Calculated properties

We ran HSE on a two-dimensional crystal of Ge2SbScSe5 (isotropic in-plane strain of +1%) and found that its calculated energy band gap is 0.95 eV.
When MnP-type nickel monosilicide (space group Pnma, no. 62) (uniaxial strain ∥ [010]: +0.5%) is calculated with GGA-PBE, the average DOS within approximately ±0.2 eV of the Fermi level is 0.246 states/eV per atom.
We ran DFT-LDA on PbPd3Se4 (space group Pmmm, no. 47) and found that its theoretical density is 7.487 g/cm3, its mean nearest-neighbour distance is 2.463 Å, its a-axis lattice constant is 3.629 Å, its length of lattice vector b is 3.750 Å, its unit-cell parameter c is 13.73 Å and its mean first-shell distance at the Se site is 2.409 Å.
We ran HSE06@PBE on NaLiClBr (space group R3m) (at 1 GPa) and found that its calculated energy band gap is 5.71 eV.